Within rev-vdW-DF2, a sheet of TiSn2Se6 (R-3) (2 layers) (remark: doubtful: the cells may differ in a second way, such as a distortion that only some of them made, so their differences needn't come from the stated change) is found to have a density of states within about 0.2 eV of the Fermi level of 0.292 states/eV per atom. A slab cut parallel to the (001) plane of SnCuAg (about 13 Å thick) was studied in PBEsol, where its work function equals 4.4 eV. Within PBEsol, a (101̄0)-oriented surface of AlScN₂ (No. 166) (5.3 Å film) is found to have an electron affinity of 4.1 eV. Within PBEsol, ZnMg₂Cd₃Te₆ (No. 157) (remark: doubtful) is found to have a static permittivity of 10.